Simulation summary

Q: What does PBEsol ΔSCF on r2SCAN+rVV10 geometries give for a surface Hf atom (bonded to 4 O, and to 2 F of the adsorbate; 0.8 Å below the adsorbate-free surface's top heavy atom) beside reacted SiF4 (split into F3Si (on Hf and O) and F (on Hf)) on HfO$_2$(001) (monoclinic, clean surface) (adsorbate coverage of 0.95 per nm²) (remark: its lab check passed, but had no case like this; the surface is metastable, as it has a lower form; its calibration, in a metal, may not carry over; other products may be lower; less sure for a transition metal in a compound)?
A: The Hf 4f7/2 binding energy (referenced to the vacuum level of the adsorbate-free surface, calibrated to one measured line) is 22.08 eV.